Task: estimate the HSE06 result for tetragonal LaInO (P4/nmm, #129).
Answer: mass density 6.23 g/cm^3 and E_hull (compound itself excluded from the hull) 43 meV atom⁻¹

Task: estimate the r²SCAN result for rhombohedral Zr3Co8Cu (R-3m, #166).
Answer: mass density 8.34 g/cm^3, E_hull (compound itself excluded from the hull) 56 meV atom⁻¹, cohesive energy (E_coh) 5.06 eV atom⁻¹ and Fermi-level density of states 0.91 per eV per atom

Task: estimate the r²SCAN+rVV10 result for cubic In32CP31 (P-43m, #215).
Answer: mass density 4.80 g/cm^3, E_hull (compound itself excluded from the hull) 43 meV atom⁻¹, cohesive energy (E_coh) 3.46 eV atom⁻¹ and Fermi-level density of states 0.13 per eV per atom

Task: estimate the r²SCAN result for KZnAs (P63/mmc).
Answer: mass density 3.79 g/cm^3, E_hull (compound itself excluded from the hull) -103 meV atom⁻¹ and cohesive energy (E_coh) 2.34 eV atom⁻¹

Q: What does r²SCAN+rVV10 give for orthorhombic BaIn2 (Imma, #74)?
A: The mass density is 6.37 g/cm^3, the E_hull (compound itself excluded from the hull) is -68 meV atom⁻¹, the cohesive energy (E_coh) is 3.17 eV atom⁻¹ and the Fermi-level density of states is 0.18 per eV per atom.

Task: estimate the r²SCAN result for monoclinic Mg3UN4 (P2/c, #13).
Answer: mass density 6.57 g/cm^3, E_hull (compound itself excluded from the hull) 50 meV atom⁻¹ and cohesive energy (E_coh) 4.98 eV atom⁻¹

Q: What does r²SCAN+rVV10 give for tetragonal Ba3V2O7 (I4/mmm, #139)?
A: The mass density is 6.36 g/cm^3, the E_hull (compound itself excluded from the hull) is 31 meV atom⁻¹ and the cohesive energy (E_coh) is 6.08 eV atom⁻¹.

Q: What does r²SCAN give for monoclinic cesium chlorochromate (P2_1/c, #14)?
A: The mass density is 3.26 g/cm^3, the E_hull (compound itself excluded from the hull) is 6 meV atom⁻¹ and the cohesive energy (E_coh) is 4.22 eV atom⁻¹.

Q: What does r²SCAN+U give for Bi7Cu16O28(PO4) (C2)?
A: The mass density is 7.74 g/cm^3 and the E_hull (compound itself excluded from the hull) is 93 meV atom⁻¹.

Task: estimate the r²SCAN result for VAlB (Cmcm).
Answer: mass density 4.53 g/cm^3, E_hull (compound itself excluded from the hull) 45 meV atom⁻¹, cohesive energy (E_coh) 5.40 eV atom⁻¹ and Fermi-level density of states 0.52 per eV per atom

Q: What does r²SCAN give for Ag2BeSiS4 (I-4)?
A: The mass density is 4.14 g/cm^3, the E_hull (compound itself excluded from the hull) is -3 meV atom⁻¹ and the cohesive energy (E_coh) is 3.91 eV atom⁻¹.

Q: What does r²SCAN give for Sr2ZnTeO6 (C2/m)?
A: The mass density is 6.14 g/cm^3, the E_hull (compound itself excluded from the hull) is 6 meV atom⁻¹ and the cohesive energy (E_coh) is 4.66 eV atom⁻¹.

Task: estimate the r²SCAN result for monoclinic Ta2Se (C2/m, #12).
Answer: mass density 13.20 g/cm^3, E_hull (compound itself excluded from the hull) 47 meV atom⁻¹, cohesive energy (E_coh) 6.63 eV atom⁻¹ and Fermi-level density of states 0.50 per eV per atom

Task: estimate the r²SCAN result for rhombohedral Y2TeS (R3m, #160).
Answer: mass density 5.60 g/cm^3, E_hull (compound itself excluded from the hull) 15 meV atom⁻¹, cohesive energy (E_coh) 5.30 eV atom⁻¹ and Fermi-level density of states 0.09 per eV per atom

Task: estimate the r²SCAN+rVV10 result for monoclinic Rb3Bi2I6Br3 (P2_1/c, #14).
Answer: mass density 4.76 g/cm^3, E_hull (compound itself excluded from the hull) 5 meV atom⁻¹ and cohesive energy (E_coh) 2.62 eV atom⁻¹

Q: What does r²SCAN give for trigonal Ti5Mn7 (P-3m1, #164) (without spin polarization)?
A: The mass density is 6.69 g/cm^3, the cohesive energy (E_coh) is 3.82 eV atom⁻¹ and the Fermi-level density of states is 1.212 per eV per atom.

Task: estimate the r²SCAN result for orthorhombic ScTi2Pb (Cmcm, #63).
Answer: mass density 6.87 g/cm^3, E_hull (compound itself excluded from the hull) -14 meV atom⁻¹, cohesive energy (E_coh) 4.38 eV atom⁻¹ and Fermi-level density of states 0.53 per eV per atom

Q: What does r²SCAN give for hexagonal Rh2Zn3Sn2 (P6_3/mmc, #194)?
A: The mass density is 8.95 g/cm^3, the E_hull (compound itself excluded from the hull) is 98 meV atom⁻¹, the cohesive energy (E_coh) is 3.41 eV atom⁻¹ and the Fermi-level density of states is 0.33 per eV per atom.

Task: estimate the r²SCAN+U result for orthorhombic DyMn2O5 (Pbam, #55).
Answer: mass density 6.70 g/cm^3 and E_hull (compound itself excluded from the hull) -50 meV atom⁻¹
In experiments on it, the density is 6.5 g/cm³ (pycnometry).

Q: What does r²SCAN+rVV10 give for SrMg2Pt (Cmcm)?
A: The mass density is 5.60 g/cm^3, the E_hull (compound itself excluded from the hull) is -15 meV atom⁻¹, the cohesive energy (E_coh) is 3.54 eV atom⁻¹ and the Fermi-level density of states is 0.54 per eV per atom.

Q: What does r²SCAN+rVV10 give for rhombohedral ZnAlSbTe (R3m, #160)?
A: The mass density is 4.94 g/cm^3 and the cohesive energy (E_coh) is 3.06 eV atom⁻¹.

Task: estimate the r²SCAN+U result for Cu7Cr8SbO32 (P-1).
Answer: mass density 4.24 g/cm^3, E_hull (compound itself excluded from the hull) 44 meV atom⁻¹ and Fermi-level density of states 0.11 per eV per atom

Q: What does r²SCAN give for Hf4NbN5 (I4/m)?
A: The mass density is 12.72 g/cm^3, the E_hull (compound itself excluded from the hull) is 47 meV atom⁻¹, the cohesive energy (E_coh) is 7.34 eV atom⁻¹ and the Fermi-level density of states is 0.22 per eV per atom.

Q: What does r²SCAN give for orthorhombic Nb4O5 (Cmmm, #65)?
A: The mass density is 6.76 g/cm^3, the E_hull (compound itself excluded from the hull) is 32 meV atom⁻¹, the cohesive energy (E_coh) is 6.81 eV atom⁻¹ and the Fermi-level density of states is 0.24 per eV per atom.

Task: estimate the r²SCAN result for monoclinic Sc4Ga2O9 (P2_1/c, #14).
Answer: mass density 4.33 g/cm^3, E_hull (compound itself excluded from the hull) 92 meV atom⁻¹ and cohesive energy (E_coh) 6.33 eV atom⁻¹

Task: estimate the r²SCAN result for Zn2GaO2N (P63mc).
Answer: mass density 5.86 g/cm^3, E_hull (compound itself excluded from the hull) 4 meV atom⁻¹ and cohesive energy (E_coh) 4.02 eV atom⁻¹

Task: estimate the r²SCAN+rVV10 result for Bi2SeS2 (R-3m).
Answer: mass density 6.86 g/cm^3, E_hull (compound itself excluded from the hull) 42 meV atom⁻¹ and cohesive energy (E_coh) 3.20 eV atom⁻¹

Q: What does r²SCAN give for tetragonal Fe2Co5Ni5 (P4/mmm, #123)?
A: The mass density is 8.93 g/cm^3, the E_hull (compound itself excluded from the hull) is 49 meV atom⁻¹, the cohesive energy (E_coh) is 4.73 eV atom⁻¹ and the Fermi-level density of states is 0.63 per eV per atom.

Task: estimate the r²SCAN+rVV10 result for tetragonal Pb2OF2 (P4_2/nmc, #137).
Answer: mass density 8.35 g/cm^3, E_hull (compound itself excluded from the hull) -1 meV atom⁻¹ and cohesive energy (E_coh) 4.23 eV atom⁻¹
When it is measured, the density is 8.16 g/cm³ (single crystal, measured density).

Task: estimate the HSEsol result for triclinic Ti7VO8(SO4)8 (P1, #1).
Answer: mass density 2.91 g/cm^3 and E_hull (compound itself excluded from the hull) 0 meV atom⁻¹

Task: estimate the r²SCAN+rVV10 result for CsAgPSe3 (P21/c).
Answer: mass density 4.78 g/cm^3, E_hull (compound itself excluded from the hull) -39 meV atom⁻¹ and cohesive energy (E_coh) 3.23 eV atom⁻¹

Q: What does r²SCAN give for tetragonal Cr4Al (I4/mmm, #139)?
A: The mass density is 5.85 g/cm^3, the E_hull (compound itself excluded from the hull) is 37 meV atom⁻¹, the cohesive energy (E_coh) is 3.58 eV atom⁻¹ and the Fermi-level density of states is 0.09 per eV per atom.